First-principles data

When Ca2FeTaO6 (space group P2_1/m, No. 11) is calculated with r2SCAN+U, the nearest neighbours (Ta–O) is 1.97 Å, the nearest neighbours (Fe–O) is 1.99 Å and the nearest neighbours (Ca–O) is 2.31 Å.
When Sc2TiSi2 (space group P4/mbm, No. 127) is calculated with r2SCAN, the nearest neighbours (Si–Si) is 2.38 Å, the nearest neighbours (Ti–Si) is 2.70 Å and the nearest neighbours (Sc–Si) is 2.74 Å.
We ran r2SCAN+rVV10 on Rb3Pm2SmS6 (space group C2/m) and found that its nearest neighbours (Sm–S) is 2.82 Å, its nearest neighbours (Pm–S) is 2.84 Å and its nearest neighbours (Rb–S) is 3.32 Å.
When La2Pt2Au (space group P4/mbm, No. 127) is calculated with r2SCAN, the nearest neighbours (Pt–Pt) is 2.87 Å, the nearest neighbours (La–Pt) is 2.92 Å and the nearest neighbours (Pt–Au) is 3.09 Å.
We ran r2SCAN on Ba3Ca4Au4 (space group Immm) and found that its nearest neighbours (Ca–Au) is 3.07 Å and its nearest neighbours (Ba–Au) is 3.43 Å.
We ran r2SCAN on Ag4F3 (space group Amm2, No. 38) and found that its nearest neighbours (Ag–F) is 2.32 Å.
When KAgZnBr4 (space group P2_1/m, No. 11) is calculated with r2SCAN+rVV10, the nearest neighbours (Zn–Br) is 2.38 Å, the nearest neighbours (Ag–Br) is 2.67 Å and the nearest neighbours (K–Br) is 3.26 Å.
When Y8C4O3 (space group C2/m, No. 12) is calculated with r2SCAN, the nearest neighbours (Y–C) is 2.41 Å and the nearest neighbours (Y–O) is 2.49 Å.
We ran r2SCAN on YCu3Si2 (space group C2/m, No. 12) and found that its nearest neighbours (Si–Si) is 2.30 Å, its nearest neighbours (Cu–Si) is 2.33 Å and its nearest neighbours (Y–Si) is 2.95 Å.
We ran r2SCAN+rVV10 on La3Sb2S (space group Immm, No. 71) and found that its nearest neighbours (La–S) is 3.06 Å and its nearest neighbours (La–Sb) is 3.18 Å.
When CaPt2In3 (space group Pn-3m, No. 224) is calculated with r2SCAN, the nearest neighbours (Ca–Pt) is 2.83 Å and the nearest neighbours (Pt–In) is 2.83 Å.
When Ba4InN (space group Cmcm) is calculated with r2SCAN+rVV10, the nearest neighbours (Ba–N) is 2.54 Å and the nearest neighbours (Ba–In) is 3.78 Å.
When Hf3Tc2In (space group P4/mmm, No. 123) is calculated with r2SCAN, the nearest neighbours (Hf–Tc) is 2.76 Å and the nearest neighbours (Hf–In) is 3.07 Å.
We ran r2SCAN+rVV10 on NaAg2IrCl8 (space group P2/m, No. 10) and found that its nearest neighbours (Ir–Cl) is 2.32 Å, its nearest neighbours (Ag–Cl) is 2.51 Å and its nearest neighbours (Na–Cl) is 2.72 Å.
When LaMnNiP2 (space group I-4m2, No. 119) is calculated with r2SCAN, the nearest neighbours (Mn–P) is 2.32 Å, the nearest neighbours (Ni–P) is 2.32 Å and the nearest neighbours (La–P) is 3.17 Å.
We ran r2SCAN+rVV10 on Ag2GeSbTe4 (space group P2/m) and found that its nearest neighbours (Ag–Te) is 2.92 Å, its nearest neighbours (Ge–Te) is 2.96 Å and its nearest neighbours (Sb–Te) is 3.03 Å.
When Sr2AlIrO6 (space group Fm-3m) is calculated with r2SCAN, the nearest neighbours (Al–O) is 1.89 Å, the nearest neighbours (Ir–O) is 1.96 Å and the nearest neighbours (Sr–O) is 2.73 Å.
When CeScSe3 (space group Cmcm, No. 63) is calculated with r2SCAN, the nearest neighbours (Sc–Se) is 2.64 Å and the nearest neighbours (Ce–Se) is 2.94 Å.
We ran r2SCAN on BaPtAl4 (space group Pmma, No. 51) and found that its nearest neighbours (Pt–Al) is 2.38 Å and its nearest neighbours (Ba–Pt) is 3.39 Å.
We ran r2SCAN on RaNb2O6 (space group P2_1/c, No. 14) and found that its nearest neighbours (Nb–O) is 1.85 Å and its nearest neighbours (Ra–O) is 2.77 Å.
When LiNiCoF6 (space group P4_2nm, No. 102) is calculated with r2SCAN+U, the nearest neighbours (Co–F) is 1.88 Å, the nearest neighbours (Ni–F) is 1.97 Å and the nearest neighbours (Li–F) is 1.98 Å.
When CsKSiSe3 (space group C2/m, No. 12) is calculated with r2SCAN+rVV10, the nearest neighbours (Si–Se) is 2.21 Å, the nearest neighbours (K–Se) is 3.25 Å and the nearest neighbours (Cs–Se) is 3.55 Å.
When ZrNb4Ru5 (space group P4/mmm, No. 123) is calculated with r2SCAN, the nearest neighbours (Nb–Ru) is 2.73 Å and the nearest neighbours (Zr–Ru) is 2.81 Å.
We ran r2SCAN+rVV10 on MgGa2H2F6 (space group P-3m1, No. 164) and found that its nearest neighbours (Ga–H) is 1.52 Å, its nearest neighbours (Ga–F) is 1.81 Å and its nearest neighbours (Mg–F) is 1.97 Å.